First-principles data

- akimotoite (MgSiO<sub>3</sub>) in R-3, no. 148, neutral interstitial hydrogen atom (H<sub>i</sub>), 40 atoms per supercell, pure elements as reference: r²SCAN formation energy 5.27 eV
- ordered Sn<sub>0.2</sub>Ge<sub>0.8</sub>S<sub>0.2</sub>Te<sub>0.8</sub> in P1, no. 1, neutral tellurium vacancy defect (Vac<sub>Te</sub>) (site 2 of 4), 30 atoms per supercell, pure elements as reference: PET-MAD-S 1.6 (machine-learned potential) (remark: doubtful: it includes the strain energy of another functional's geometry) formation energy 2.79 eV
- ScGaO3 in Cm, neutral Sc vacancy (6-fold site), 30-atom cell, from the pure elements: GGA-PBE formation energy 11.90 eV
- Mg<sub>3</sub>H<sub>4</sub>O<sub>5</sub> in P-3m1, no. 164, neutral hydrogen vacancy defect (Vac<sub>H</sub>) (site 2 of 2), 48 atoms per supercell, pure elements as reference: MACE-MPA-0+D3(BJ) (machine-learned potential) formation energy 2.26 eV
- TaAl in P4/mmm, no. 123, neutral tantalum self-interstitial (Ta<sub>i</sub>), in the tantalum-rich limit, using a cell of 32 atoms: GGA-PBE formation energy 4.52 eV
- quartz (SiO<sub>2</sub>) in P3<sub>1</sub>21, no. 152, neutral interstitial lithium atom (Li<sub>i</sub>), in the oxygen-rich limit, using a cell of 27 atoms: PBE+D3 (remark: doubtful: it includes the strain energy of another functional's geometry) formation energy 1.42 eV
- HfSSe, neutral Hf vacancy in a sheet, 36-atom cell, from the pure elements: PET-OMat-S (machine-learned potential) formation energy 7.34 eV
- SnGeO2 in P4/nmm, neutral O vacancy (next to 4 Ge), 32-atom cell, from the pure elements: LDA (remark: doubtful: it includes the strain energy of another functional's geometry) formation energy 4.50 eV
- ordered Mg<sub>0.5</sub>Cd<sub>0.25</sub>Zn<sub>0.25</sub>O in Pmm2, no. 25, neutral oxygen vacancy defect (Vac<sub>O</sub>) (site 2 of 4), 32 atoms per supercell, pure elements as reference: LDA (remark: doubtful: it includes the strain energy of another functional's geometry) formation energy 5.99 eV
- LaYO<sub>3</sub> in R32, no. 155, neutral lanthanum-on-yttrium antisite defect (La<sub>Y</sub>), 40 atoms per supercell, pure elements as reference: AM05 (remark: doubtful: it includes the strain energy of another functional's geometry) formation energy 0.41 eV
- W<sub>3</sub>GeSi<sub>5</sub> in Cm, no. 8, neutral silicon vacancy defect (Vac<sub>Si</sub>) (site 2 of 5), 27 atoms per supercell, pure elements as reference: PET-MAD-S 1.6 (machine-learned potential) formation energy 1.81 eV
- zinc-blende GaP in F-43m, no. 216, neutral gallium vacancy defect (Vac<sub>Ga</sub>), in the phosphorus-rich limit, using a cell of 32 atoms: SevenNet-l3i5+D3(BJ) (machine-learned potential) formation energy 2.21 eV
- ecandrewsite (ZnTiO<sub>3</sub>), neutral interstitial lithium atom (Li<sub>i</sub>), 40 atoms per supercell, pure elements as reference: GGA-PBE (remark: doubtful: it includes the strain energy of another functional's geometry) formation energy -0.02 eV
- Li<sub>3</sub>PS<sub>4</sub> in I-42m, no. 121, neutral lithium vacancy defect (Vac<sub>Li</sub>) (site 2 of 2), 32 atoms per supercell, pure elements as reference: r²SCAN formation energy 3.91 eV
- Ni<sub>3</sub>IrGe<sub>2</sub>Si<sub>2</sub> in I4mm, no. 107, neutral silicon-on-germanium antisite defect (Si<sub>Ge</sub>) (6-fold site), 32 atoms per supercell, pure elements as reference: GGA-PBE formation energy -0.59 eV
- AgP<sub>2</sub> in P2<sub>1</sub>/c, no. 14, neutral interstitial hydrogen atom (H<sub>i</sub>), 24 atoms per supercell, pure elements as reference: PET-OMat-S (machine-learned potential) formation energy 1.06 eV
- BAl<sub>3</sub>P<sub>2</sub>As<sub>2</sub> in P3m1, no. 156, neutral arsenic vacancy defect (Vac<sub>As</sub>) (next to 1 Al and 3 B), 32 atoms per supercell, pure elements as reference: GGA-PBEsol formation energy 1.99 eV
- ordered Sn<sub>0.25</sub>Ge<sub>0.375</sub>Si<sub>0.375</sub> in P1, no. 1, neutral silicon vacancy defect (Vac<sub>Si</sub>) (site 3 of 3), 32 atoms per supercell, pure elements as reference: GGA-PBE formation energy 1.77 eV
- InBP<sub>2</sub> in R3m, no. 160, neutral phosphorus-on-indium antisite defect (P<sub>In</sub>), 28 atoms per supercell, pure elements as reference: GGA-PBE (remark: doubtful: it includes the strain energy of another functional's geometry) formation energy -0.75 eV
- NbSi<sub>3</sub>C<sub>4</sub> in P3m1, no. 156, neutral silicon vacancy defect (Vac<sub>Si</sub>) (site 1 of 3), 32 atoms per supercell, pure elements as reference: MACE-MPA-0 (machine-learned potential) formation energy 6.52 eV
- ordered Ni<sub>2</sub>Ge<sub>0.5</sub>Si<sub>0.5</sub> in Pmn2<sub>1</sub>, no. 31, neutral silicon-on-nickel antisite defect (Si<sub>Ni</sub>) (site 4 of 4), 24 atoms per supercell, pure elements as reference: PET-OMat-S (machine-learned potential) formation energy 1.45 eV
- Sb<sub>4</sub>AsTe<sub>4</sub>Br, neutral tellurium vacancy defect (Vac<sub>Te</sub>) (site 2 of 4) in a sheet, 20 atoms per supercell, pure elements as reference: GGA-PBEsol formation energy 1.42 eV
- HfCl<sub>4</sub> in P-1, no. 2, neutral chlorine vacancy defect (Vac<sub>Cl</sub>) (1-fold site), in the chlorine-rich limit, using a cell of 30 atoms: PBE+D3(BJ) formation energy 3.65 eV
- InGaAl2P4 in P-42m, neutral Li interstitial, 32-atom cell, from the pure elements: GGA-PBE formation energy 0.45 eV